Within DFT-HSE06, the Pd<sub>3</sub>S<sub>2</sub>(10-11) surface in R32, No. 155 (17.5 Å film) is found to have a mean density of states in a window of roughly ±0.2 eV centred on E<sub>F</sub> of 0.329 states/eV per atom.